* gas-phase ligand-exchange reaction Sn(CH3)Cl3 + Al(CH3)3 → Sn(CH3)2Cl2 + Al(CH3)2Cl: CCSD(T)//ωB97X-D3(BJ) (remark: not checked against measurements) reaction enthalpy ΔHr (298 K) -87.4 kJ/mol
* gas-phase formation of Al(CH3CH2O)F2 and HF from AlF3 and CH3CH2OH by protonolysis: ωB97M-V//ωB97X-D3(BJ) reaction enthalpy ΔHr (298 K) 39.6 kJ/mol, molar Gibbs energy change on reaction at 100 °C and a pressure of 1 bar 41.3 kJ/mol, molar Gibbs energy change on reaction at 200 °C and a pressure of 1 bar 42.5 kJ/mol, molar Gibbs energy change on reaction at 300 °C and a pressure of 1 bar 43.6 kJ/mol, molar Gibbs energy change on reaction at 400 °C and a pressure of 1 bar 44.7 kJ/mol